{"compound": "Au4PbSnP4", "space_group": "Amm2", "system": "-1.5% biaxial strain in the (001) plane", "method": "PBE", "ΔE vs. the undeformed cell [meV per atom]": 5.109, "average in-plane stress (tensile positive) [GPa]": -2.674}